At the r2SCAN+rVV10 level, the reaction N-H* + Zr(NEtMe)4 → N-Zr(NEtMe)3* + HNEtMe (first ligand exchange) on β-Si3N4(0001) with 6.0 NH2 and 6.0 NH per nm² (1.50 nm² cell) shows a R(H-N) in the transition-state geometry, new bond of 1.28 Å, a R(Zr-N) in the transition-state geometry, new bond of 2.42 Å, a R(N-H) in the transition-state geometry, bond broken of 1.34 Å, a R(Zr-N) in the transition-state geometry, bond broken of 2.25 Å and a minimum possible magnitude of the imaginary frequency at the saddle point of 1232 cm⁻¹. At the r2SCAN+rVV10 level, the reaction SiMe3(OMe) → C4H11OSi* + H* (by C-H scission, with the H going to the surface's N; SiMe3(OMe) = methoxytrimethylsilane) on bare TiN(100) slab (1.16 nm² cell) shows a H–N separation at the saddle point for the bond that forms of 1.25 Å, a C–H separation at the saddle point for the bond that breaks of 1.53 Å and a lower bound on the saddle-point imaginary frequency of 1189 cm⁻¹. At the r2SCAN+rVV10 level, the reaction O-Ta(NMe2)4* + H2O → O-Ta(NMe2)3(OH)* + HNMe2 (co-reactant's ligand exchange; following O-H* + Ta(NMe2)5 → O-Ta(NMe2)4* + HNMe2; the grafted Ta is bonded to one O of the surface) on OH-terminated α-cristobalite SiO$_2$(101), 4.9 single SiOH/nm² (1.63 nm² cell) shows a R(H-N) in the transition-state geometry, new bond of 1.45 Å, a R(Ta-O) in the transition-state geometry, new bond of 2.26 Å, a R(O-H) in the transition-state geometry, bond broken of 1.10 Å, a R(Ta-N) in the transition-state geometry, bond broken of 2.20 Å and a minimum possible magnitude of the imaginary frequency at the saddle point of 481 cm⁻¹. According to r2SCAN+rVV10, the reaction O-Hf(C5H5)(NMe2)2* + H2O → O-Hf(C5H5)(NMe2)(OH)* + HNMe2 (co-reactant's ligand exchange; following O-H* + HfCp(NMe2)3 → O-Hf(C5H5)(NMe2)2* + HNMe2; the grafted Hf is bonded to two O of the surface) on hydroxylated m-HfO$_2$($\bar{1}$11), OH_t = 2.3 nm⁻² and OH_br = 2.3 nm⁻² (t = terminal, br = bridging) (1.31 nm² cell) has a R(H-N) in the transition-state geometry, new bond of 1.46 Å, a R(Hf-O) in the transition-state geometry, new bond of 2.21 Å, a R(O-H) in the transition-state geometry, bond broken of 1.08 Å, a R(Hf-N) in the transition-state geometry, shorter of the two bonds broken of 2.33 Å, a TS bond length of the longer of the two Hf–N bonds that are cleaved of 2.93 Å and a minimum possible magnitude of the imaginary frequency at the saddle point of 265 cm⁻¹.